Ge6SiC (P3m1), +1.5% biaxial strain in the (0001) plane
functional: r²SCAN
lowest optical phonon frequency at Γ (imaginary shown as negative): 56.54 cm-1

ScTe (P4/nmm)
functional: HSE
D(E) averaged from about 0.2 eV below to about 0.2 eV above EF: 0.550 states/eV per atom
average electron speed at the Fermi level: 4.124 10⁵ m/s

BaCdBiBr (R-3m)
functional: MS0
volume: 36.3 Å3/atom

Ga2AlSbAs2 (C222)
functional: PET-MAD-S 1.6 (machine-learned potential)
ΘD (elastic): 244.6 K

GaAl3BAs5 (R3m), +1.5% biaxial strain in the (0001) plane
functional: PET-MAD-S 1.6 (machine-learned potential)
remark: without LO-TO splitting
top zone-centre optical mode: 616 cm-1

ordered ZrTe1.75Se0.25 (P3m1)
functional: DFT-LDA
remark: doubtful: it includes the strain energy of another functional's geometry
energy relative to the composition-weighted average of ZrTe2 and ZrSe2 in their P-3m1 forms: 5.085 meV/atom

RbMgAgTe2 (I-4m2), -0.5% uniaxial strain along [001]
functional: GGA-PBEsol
total energy per atom referenced to zero strain: 0.074 meV/atom
uniaxial stress (+ tensile, − compressive): -0.155 GPa

WSTe (F-43m), on the lattice of SnSTe
functional: SCAN
computed VBM–CBM gap: 0.00 eV